Simulation summary

| Crystal | Space group | System | Functional | Remark | Ideal work of separation to form two relaxed surfaces [J/m2] |
|---|---|---|---|---|---|
| Fe | Im-3m | cleavage through a sheet of P on Fe sites in the (100) plane, 3.22 P per nm² or 1 per 4 primitive cells of the plane, neutral cell, cut between atomic planes 1.39 Å apart | r2SCAN on rescaled PBEsol geometries | not checked against measurements | 4.34 |